First-principles data

WSTe (space group Pmma), sheet, 1 layer by HSE06+D3 → mean nearest-neighbor separation 2.492 Å, separation of the outermost nuclei along the surface normal 3.699 Å, unit cell dimension a 3.322 Å, lattice parameter b 5.703 Å